Within rev-vdW-DF2, the reaction Ti(CH3)(Cp)* → Ti(CH3)* + (Cp)* on N/Ti-terminated TiN(100) (remark: this method missed its lab check; only an estimate, as no saddle converged) is found to have an activation barrier from the adsorbed reactant of 2.52 eV.

CHCHC(ads) → CCHC(ads) + H(ads) on the Ir(211) surface was studied in RPBE//rev-vdW-DF2, where its activation barrier from the adsorbed reactant equals 1.34 eV.

Within optB88-vdW//rev-vdW-DF2, CH3C(CH)CH3(ads) → CH3C(C)CH3(ads) + H(ads) on the Rh(111) surface (remark: the same calculation in rev-vdW-DF2 missed its lab check) is found to have an activation barrier from the adsorbed reactant of 0.15 eV.

WH2(ads) → WH(ads) + H(ads) on the W(110) surface was studied in rev-vdW-DF2 (remark: this method missed its lab check), where its activation barrier from the adsorbed reactant equals 0.55 eV.

cyclo[CH(SiH2)CHCHCHCH]* → cyclo[CH(SiH)CHCHCHCH]* + H* on C54-type TiSi2(111) with Si termination was studied in RPBE//rev-vdW-DF2, where its activation barrier from the adsorbed reactant equals 0.26 eV.

the reaction Mo((CH3)3CN)2(N(CH3)2)2* → Mo((CH3)3CN)(N(CH3)2)2* + (CH3)3CN* on Mo(110) precovered with 9.1 H per nm² (1.75 nm² of surface per periodic cell) was studied in rev-vdW-DF2 (remark: this method missed its lab check on clean surfaces' barriers), where its activation barrier from the adsorbed reactant equals 0.59 eV, its energy of the transition state relative to the gas-phase reactant equals -3.58 eV and its energy of the transition state less that on the clean surface, both relative to the gas equals 0.64 eV.

the bond-breaking step that turns adsorbed CHNH into adsorbed CNH plus hydrogen adatom on Al/Rh-terminated RhAl(110) was studied in rev-vdW-DF2 (remark: this method missed its lab check), where its activation barrier from the adsorbed reactant equals 1.20 eV.

SiBr2Cl* → SiBr2* + Cl* on the Si-terminated NbSi2(10-12) surface was studied in optB88-vdW//rev-vdW-DF2 (remark: the same calculation in rev-vdW-DF2 missed its lab check), where its activation barrier from the adsorbed reactant equals 0.22 eV.

SiH2N(CH3)2* dissociation into SiHN(CH3)2* + H* on ScSi(010) (Sc/Si termination, c < a < b setting) was studied in r²SCAN+rVV10//rev-vdW-DF2 (remark: the same calculation in rev-vdW-DF2 missed its lab check; the program warned about an electronic state), where its activation barrier from the adsorbed reactant equals 0.28 eV.

Within RPBE//rev-vdW-DF2, CH3C(CH3)NC(CH3)NC(CH2)CH2(ads) → CH3C(CH2)NC(CH3)NC(CH2)CH2(ads) + H(ads) on the Cu(111) surface is found to have an activation barrier from the adsorbed reactant of 1.05 eV.

Ta(CH3)3Cl2* → Ta(CH3)3Cl* + Cl* on the Al-terminated Al3Ta(110) surface was studied in rev-vdW-DF2 (remark: this method missed its lab check; an adsorbed state has a lower form, perhaps behind a barrier), where its activation barrier from the adsorbed reactant equals 0.26 eV.

the bond-breaking step that turns adsorbed CNH into adsorbed CN plus hydrogen adatom on Al/Ir-terminated IrAl(110) was studied in RPBE//rev-vdW-DF2, where its activation barrier from the adsorbed reactant equals 1.10 eV.

Within r²SCAN+rVV10//rev-vdW-DF2, the dissociation of adsorbed cyclo[C(CH2CH3)(SiI3)CHCHCHCH] into adsorbed EtCp and SiI3 on the Si-terminated (111) surface of CoSi2 (remark: the same calculation in rev-vdW-DF2 missed its lab check) is found to have an activation barrier from the adsorbed reactant of 0.83 eV and an energy of the transition state relative to the gas-phase reactant of 0.00 eV.

Within RPBE//rev-vdW-DF2, the reaction Me-amd* → CH3NC(CH3)NCH2* + H* on Co/Si-terminated CoSi(100) (Me-amd: N,N'-dimethylacetamidinate) is found to have an activation barrier from the adsorbed reactant of 0.87 eV.

Within r²SCAN+rVV10//rev-vdW-DF2, the reaction CH3CCH* → CH3CC* + H* on Ru(0001) (remark: the same calculation in rev-vdW-DF2 missed its lab check) is found to have an activation barrier from the adsorbed reactant of 0.61 eV and an energy of the transition state relative to the gas-phase reactant of -2.77 eV.

the reaction NH* → H* + N* on Al/Ni-terminated NiAl(110) precovered with 10.7 O per nm² (0.94 nm² of surface per periodic cell) was studied in r²SCAN+rVV10//rev-vdW-DF2 (remark: the same calculation in rev-vdW-DF2 missed its lab check on clean surfaces' barriers; the surface itself rearranges; the layer rearranges into a higher form than its reference, and a lower one may exist), where its activation barrier from the adsorbed reactant equals 1.22 eV.